Relaxed structures from a DFT study of CH3 adsorbed on Al/Ru-terminated RuAl(110)

They can include metastable forms and reference structures, such as a clean host or a free molecule. Learned potentials proposed many of the starting structures, and made any amorphous part.

A slab (Al32CH3Ru32), relaxed in rev-vdW-DF2 with the first 32 atoms held:
68
Lattice="10.3674 0 0 -3.4558 9.7744 0 0 0 22.5" pbc="T T F"
Ru 0.864 1.222 6
Al 3.456 1.222 6
Ru 6.048 1.222 6
Al 8.639 1.222 6
Al 0 3.665 6
Ru 2.592 3.665 6
Al 5.184 3.665 6
Ru 7.776 3.665 6
Ru -0.864 6.109 6
Al 1.728 6.109 6
Ru 4.32 6.109 6
Al 6.912 6.109 6
Al -1.728 8.553 6
Ru 0.864 8.553 6
Al 3.456 8.553 6
Ru 6.048 8.553 6
Al 0 0 8.116
Ru 2.592 0 8.116
Al 5.184 0 8.116
Ru 7.776 0 8.116
Ru -0.864 2.444 8.116
Al 1.728 2.444 8.116
Ru 4.32 2.444 8.116
Al 6.912 2.444 8.116
Al -1.728 4.887 8.116
Ru 0.864 4.887 8.116
Al 3.456 4.887 8.116
Ru 6.048 4.887 8.116
Ru -2.592 7.331 8.116
Al 0 7.331 8.116
Ru 2.592 7.331 8.116
Al 5.184 7.331 8.116
Ru 0.869 1.22 10.205
Al 3.458 1.22 10.217
Ru 6.048 1.226 10.214
Al 8.639 1.222 10.21
Al 0.005 3.662 10.209
Ru 2.595 3.662 10.205
Al 5.192 3.674 10.215
Ru 7.776 3.668 10.214
Ru -0.866 6.107 10.214
Al 1.728 6.109 10.21
Ru 4.32 6.105 10.203
Al 6.906 6.113 10.25
Al -1.733 8.542 10.215
Ru 0.86 8.55 10.213
Al 3.452 8.555 10.209
Ru 6.051 8.554 10.203
Ru 7.761 0.012 12.297
Ru -0.844 2.427 12.297
Al 1.748 2.429 12.333
Ru 4.326 2.47 12.295
Al 6.923 2.455 12.345
Al -1.69 4.86 12.313
Ru 0.886 4.874 12.297
Al 3.47 4.909 12.335
Al -0.007 7.316 12.345
Ru 2.576 7.34 12.298
Al 5.149 7.356 12.288
Ru -0.887 9.759 12.295
Al 6.895 9.753 12.334
Al 5.158 0.018 12.35
Ru 6.049 4.905 12.392
Ru 7.76 7.323 12.392
C 7.444 5.732 14.005
H 6.458 5.333 14.394
H 7.488 6.793 14.398
H 8.228 5.178 14.556

A slab (Al32CH3Ru32), relaxed in rev-vdW-DF2 with the first 32 atoms held:
68
Lattice="10.3674 0 0 -3.4558 9.7744 0 0 0 22.5" pbc="T T F"
Ru 0.864 1.222 6
Al 3.456 1.222 6
Ru 6.048 1.222 6
Al 8.639 1.222 6
Al 0 3.665 6
Ru 2.592 3.665 6
Al 5.184 3.665 6
Ru 7.776 3.665 6
Ru -0.864 6.109 6
Al 1.728 6.109 6
Ru 4.32 6.109 6
Al 6.912 6.109 6
Al -1.728 8.553 6
Ru 0.864 8.553 6
Al 3.456 8.553 6
Ru 6.048 8.553 6
Al 0 0 8.116
Ru 2.592 0 8.116
Al 5.184 0 8.116
Ru 7.776 0 8.116
Ru -0.864 2.444 8.116
Al 1.728 2.444 8.116
Ru 4.32 2.444 8.116
Al 6.912 2.444 8.116
Al -1.728 4.887 8.116
Ru 0.864 4.887 8.116
Al 3.456 4.887 8.116
Ru 6.048 4.887 8.116
Ru -2.592 7.331 8.116
Al 0 7.331 8.116
Ru 2.592 7.331 8.116
Al 5.184 7.331 8.116
Ru 0.864 1.224 10.213
Al 3.461 1.218 10.208
Ru 6.051 1.218 10.205
Al 8.648 1.229 10.213
Al -0.005 3.669 10.249
Ru 2.59 3.665 10.214
Al 5.184 3.665 10.211
Ru 7.776 3.661 10.204
Ru -0.86 6.11 10.204
Al 1.724 6.098 10.213
Ru 4.317 6.107 10.214
Al 6.909 6.111 10.207
Al -1.727 8.552 10.211
Ru 0.869 8.551 10.205
Al 3.459 8.551 10.218
Ru 6.049 8.556 10.214
Al 0.016 0.009 12.344
Ru 7.785 0.031 12.294
Al 1.763 2.418 12.306
Ru 4.338 2.427 12.298
Al 6.922 2.468 12.335
Al 3.452 4.87 12.344
Ru 6.034 4.901 12.297
Al 8.608 4.91 12.29
Al -0.019 7.312 12.334
Ru 2.566 7.312 12.294
Ru 7.758 7.339 12.297
Ru -0.841 9.762 12.298
Al 1.752 9.758 12.335
Ru -0.864 2.459 12.392
Ru 0.849 4.88 12.392
Al 5.155 7.351 12.352
C 0.537 3.284 14.002
H -0.446 2.883 14.399
H 0.587 4.344 14.4
H 1.323 2.727 14.546

A slab (Al32CH3Ru32), relaxed in rev-vdW-DF2 with the first 32 atoms held:
68
Lattice="10.3674 0 0 -3.4558 9.7744 0 0 0 22.5" pbc="T T F"
Ru 0.864 1.222 6
Al 3.456 1.222 6
Ru 6.048 1.222 6
Al 8.639 1.222 6
Al 0 3.665 6
Ru 2.592 3.665 6
Al 5.184 3.665 6
Ru 7.776 3.665 6
Ru -0.864 6.109 6
Al 1.728 6.109 6
Ru 4.32 6.109 6
Al 6.912 6.109 6
Al -1.728 8.553 6
Ru 0.864 8.553 6
Al 3.456 8.553 6
Ru 6.048 8.553 6
Al 0 0 8.116
Ru 2.592 0 8.116
Al 5.184 0 8.116
Ru 7.776 0 8.116
Ru -0.864 2.444 8.116
Al 1.728 2.444 8.116
Ru 4.32 2.444 8.116
Al 6.912 2.444 8.116
Al -1.728 4.887 8.116
Ru 0.864 4.887 8.116
Al 3.456 4.887 8.116
Ru 6.048 4.887 8.116
Ru -2.592 7.331 8.116
Al 0 7.331 8.116
Ru 2.592 7.331 8.116
Al 5.184 7.331 8.116
Ru 0.867 1.218 10.205
Al 3.465 1.231 10.214
Ru 6.048 1.225 10.213
Al 8.645 1.218 10.208
Al -0.001 3.665 10.211
Ru 2.591 3.662 10.203
Ru 7.772 3.665 10.213
Ru -0.868 6.107 10.214
Al 1.724 6.112 10.207
Ru 4.323 6.111 10.203
Al 6.906 6.098 10.215
Al -1.726 8.551 10.218
Ru 0.864 8.557 10.214
Al 3.456 8.553 10.211
Ru 6.052 8.552 10.205
Al 5.178 3.67 10.251
Ru 2.6 0.032 12.294
Al 5.199 0.011 12.344
Ru -0.846 2.427 12.298
Al 6.945 2.42 12.308
Al 1.738 2.471 12.334
Ru 0.848 4.902 12.297
Al 3.421 4.911 12.289
Al 8.634 4.87 12.343
Ru 2.573 7.341 12.297
Al 5.162 7.313 12.334
Ru 7.749 7.313 12.294
Al -3.433 9.758 12.335
Ru 4.341 9.763 12.298
Ru 4.319 2.46 12.392
Ru 6.031 4.883 12.392
Al -0.03 7.353 12.352
C 5.718 3.288 14.004
H 4.735 2.892 14.402
H 5.768 4.35 14.397
H 6.506 2.731 14.546
